{"formula": "Au₂TiHf", "sg": "No. 99", "xc": "GGA-PBEsol", "lowest optical-branch frequency at the BZ center (negative for an imaginary mode) [1/cm]": 100.1}
{"formula": "Zn₇HgS₄Se₄", "sg": "No. 156", "xc": "PET-OMat-S (machine-learned potential)", "lowest optical-branch frequency at the BZ center (negative for an imaginary mode) [1/cm]": 22.25}
{"formula": "CoLu₂MgO₆", "sg": "No. 148", "xc": "r²SCAN", "net magnetic moment μ [Bohr magnetons per atom]": 0.1}
{"formula": "Cu2CdSiO3Se", "sg": "Cm", "xc": "GGA-PBEsol", "remark": "without LO-TO splitting", "highest optical phonon frequency at Γ [1/cm]": 870}
{"formula": "InAlO₂", "sg": "No. 107", "xc": "MACE-MPA-0 (machine-learned potential)", "volume [A^3/atom]": 16}
{"formula": "ZnHgSe₂", "sg": "No. 33", "xc": "r²SCAN", "direction-averaged hole mass mh (harmonic mean) [m_0]": 0.152, "maximum zone-centre vibrational frequency of the computational cell [1/cm]": 213.3}
{"formula": "Al₅N₂As₃", "sg": "No. 119", "case": "in the Ga₅N₂As₃ lattice", "xc": "r²SCAN", "mean NN distance [Å]": 2.223, "average distance from the Al site to the atoms in its nearest-neighbour shell [Å]": 2.227}
{"formula": "SnNiMo", "sg": "No. 194", "xc": "r²SCAN", "volume [A^3/atom]": 15}
{"formula": "Ti4TaC4", "sg": "I4/m", "xc": "r²SCAN", "density of states N(E) averaged over approximately EF ± 0.2 eV [states/eV per atom]": 0.395}
{"formula": "Ti₂Zr₂AsSb", "sg": "No. 107", "xc": "r2SCAN+SOC", "density of states N(E) averaged over approximately EF ± 0.2 eV [states/eV per atom]": 0.559}
{"formula": "Ti2Ag3", "sg": "C2/m", "xc": "SOGGA", "density of states N(E) averaged over approximately EF ± 0.2 eV [states/eV per atom]": 0.967, "spin polarization ratio near the Fermi energy [%]": 23.02, "maximum spin magnetic moment on a single atom [μ_B]": 0.755}
{"formula": "B₄P₂AsSb", "sg": "No. 115", "xc": "GGA-PBEsol", "conduction-band effective mass [m_0]": 0.30}
{"formula": "ScTiSi", "sg": "P4/nmm", "xc": "PET-OMat-S (machine-learned potential)", "lowest optical-branch frequency at the BZ center (negative for an imaginary mode) [1/cm]": 153.8}
{"formula": "In2Al2N3Sb", "sg": "Pm", "case": "-1.5% biaxial strain in the (100) plane", "xc": "r²SCAN", "largest N–ligand distance in the first coordination shell [Å]": 1.979, "out-of-plane strain normal to (100) [%]": 1.246}
{"formula": "ZnBe₂Se₃", "sg": "No. 9", "case": "biaxial ε∥ = +3.6%, (001) plane", "xc": "HSE", "calculated band gap Eg [eV]": 3.4}
{"formula": "KRbSb₂S₄", "sg": "No. 5", "xc": "PET-OMat-S+D3(BJ) (machine-learned potential)", "lowest optical-branch frequency at the BZ center (negative for an imaginary mode) [1/cm]": 43.66}